Computed values

| compound | space group | system | theory | remark | result |
|---|---|---|---|---|---|
| tetragonal (P42/nmc) Hf0.5Zr0.5O2 with Y on 12.5% of the cation sites, Ge on 6.25% of the cation sites and compensating vacancies on 3.12% of the O sites | - | stress-free, one quasi-random Hf13Zr13Y4Ge2O62 cell | PBEsol | not checked against measurements | smallest pseudocubic lattice constant 5.077 angstrom; intermediate edge length of the pseudocubic cell 5.109 angstrom; length of the longest pseudocubic cell edge 5.136 angstrom |
| Rh | Fm-3m, cubic | interstitial He diffusion, at 1 bar He, assuming a dilute solution and no compound formation | r2SCAN+rVV10 + harmonic transition-state theory on rescaled r2SCAN geometries and vibrations | not checked against measurements; rough, as the barrier is comparable to kT | log₁₀[Φ/(atoms m⁻¹ s⁻¹)] at 100 °C -56.3; log₁₀[Φ/(atoms m⁻¹ s⁻¹)] at 400 °C -24.0; log₁₀[Φ/(atoms m⁻¹ s⁻¹)] at 800 °C -9.0 |
| monoclinic ZrO2 | P2_1/c, monoclinic | O-site S (S_O), O site, CN = 3 (Zr), d_avg = 2.09 Å, M = 0 μB (q = +6), 1 μB (q = +5), metastable at q = +6 | r2SCAN | it has rearranged away from the named sites; one charge is never the lowest (negative U); an unsure charge correction; other motions may carry the capture; the carrier moves to other atoms on the way, and a lower barrier may exist; one vibration describes it poorly; from an extrapolated curve; such barriers missed their lab check, and real ones can be far lower | Marcus barrier for conduction-band electron capture by the +6 charge state 0.05 eV |
| vacant Cu site on the (20-1) surface of C2/m-phase CuAl with mixed Al/Cu termination | - | β = 125° unit cell, top atoms displaced to the lowest-energy structure found in the original surface cell | PBEsol | not checked against measurements; this form of the face wouldn't be stable in equilibrium | effective formation energy (stoichiometric bulk reference, 300 °C) -0.02 eV |
| gaseous ZnEt(NH2) | - | name: amido(ethyl)zinc | ωB97X-D3(BJ) | - | ZPE correction 2.431 eV |
| surface-hydroxylated m-HfO2(-111) (2.3 OH_t and 2.3 OH_br per nm²) | - | surface O atom (bonded to 3 Hf, and to Si of the adsorbate; 1.3 Å below the adsorbate-free surface's top heavy atom) beside reacted SiCl2 (split into ClSi (on Hf and O) and Cl (on Hf)), adsorbate coverage of 0.76 per nm² | HSE06 ΔSCF on r2SCAN+rVV10 geometries | its lab check passed, but had no case like this; other products may be lower | O 1s BE (vs. E_vac of the adsorbate-free surface, one-point calibration to experiment) 536.21 eV; ΔEB(O 1s) relative to the substrate line 1.01 eV |
| clean Ru(0001) | - | bis(cyclopentadienyl)ruthenium adsorbed on a full inhibitor layer of trimethoxy(propyl)silane (bound by Si(nPr)(OMe)3 → SiC6H15O3* + ½ H2; 1.9 per nm²), less one molecule per cell,, lateral cell area 1.57 nm², under 10 Pa of gas | transition-state theory on r2SCAN+rVV10 | not checked against measurements; it binds more strongly between the inhibitors; rates may be too high at low temperature; with estimated vibrations | log10 of the fractional coverage of physisorbed or chemisorbed intact molecules in equilibrium with the gas at 250 °C, not counting reactions -3.2 |
| aqueous Si-O scission with H2F3⁻ as the etching species (Si(OH)F2-OSiH3 cluster for SiO2) | - | 3 added explicit waters, c(etchant) = 1 mol/L, along the associative path | PBE0-D3(BJ)/SMD//B3LYP-D4 | this method missed its lab check | G_rel of the reactant complex (RC) at 25 °C, with the infinitely separated reactants set to zero 19.6 kJ mol⁻¹; ΔG‡(TS1) relative to separated reactants (Si–F formation + 2 H transfers, 25 °C) 29.5 kJ mol⁻¹; relative free energy ΔG of the adduct IM1 at 25 °C (separated reactants taken as zero) 3.2 kJ mol⁻¹; ΔG of TS2 vs. separated reactants (H transfer, 25 °C) 7.5 kJ mol⁻¹; Gibbs free energy of the second intermediate (adduct) relative to the separated reactants at 25 °C 8.5 kJ mol⁻¹; Gibbs free energy change from the separate reactants to transition state 3 (forming the Si–F bond and transferring H) at 25 °C 26.1 kJ mol⁻¹ |
| the gas-phase reaction Hf(iPr)Cl3 → HfCl3 + iPr | - | - | a collision-limit estimate on ωB97M-V//PBE0-D3(BJ) | not checked against measurements | log₁₀ of the upper-bound high-pressure-limit rate coefficient in s⁻¹ at 200 °C -12.5; log₁₀ of the upper-bound high-pressure-limit rate coefficient in s⁻¹ at 300 °C -7.0; log₁₀ of the upper-bound high-pressure-limit rate coefficient in s⁻¹ at 400 °C -3.1 |
| Mo(NH2)F6_ads → MoF6_ads + NH2_ads on Mo2N(001) (β phase, Mo/N surface termination) | - | - | optB88-vdW//rev-vdW-DF2 | this method puts whole depositions too far uphill | energy change of the surface reaction, each species adsorbed on its own -0.46 eV |
| rearranged form of hydroxylated hexagonal La2O3(0001), with OH, after adsorbing 5.0 HF per nm² | - | reaction HF(g) → HF(surface, split or whole), 1.20 nm² cell | RPBE//r2SCAN+rVV10 | not checked against measurements; a rebuilt layer, which a real surface needn't reach | coverage-averaged reaction energy, 0 → this coverage -1.47 eV; coverage-averaged reaction energy, 3.3 nm⁻² → this coverage -1.43 eV |
| wurtzite AlN with Li on 4.17% of the cation sites and Ti on 8.33% of the cation sites | - | stress-free, one quasi-random Al42Ti4Li2N48 cell, lowest unconstrained path found for polarization reversal in 48 formula units | r2SCAN+rVV10 | - | average volume per cation in the transition-state structure 21.46 Å3; c/a ratio at the transition state 1.606; calculated bandgap (at the transition state) 2.55 eV |
| gas-phase dissociative ionization e⁻ + MeCN → CN + CH3⁺ + 2 e⁻ | - | parent molecule: acetonitrile | CCSD(T)//ωB97X-D3(BJ) | - | reaction threshold energy from thermochemistry at 0 K 15.01 eV |
| h-BN | - | N-site O (O_N), at the measured lattice, charge 0, spin 1/2, about Cs symmetry, nucleus: N with 3 B at 1.44 to 1.45 Å, 3.7 Å from the atom with the most spin | DD-PBE0 on HSE06 geometries | - | ¹⁴N isotropic hyperfine coupling constant 0.52 MHz; dipolar hyperfine coupling T of ¹⁴N (A∥ = A_iso + 2T) 0.09 MHz; ¹⁴N quadrupole coupling constant e²qQ/h -0.13 MHz; atomic spin population (Voronoi partitioning) 0.001 electrons |
| wurtzite ZnO alloyed with Cd at 25% of the cation sites | - | (0001) thin film under +1% biaxial strain, one quasirandom Zn36Cd12O48 supercell | r2SCAN+rVV10 | not checked against measurements | piezoelectrically stiffened longitudinal sound velocity along the c axis 5.63 km s⁻¹ |
| Ti(NH2)F on N/Ti-terminated TiN(100) | - | - | rev-vdW-DF2 | this method missed its lab check | formation energy relative to Ti(s), HF(g), NH3(g) and H2(g) -2.83 eV |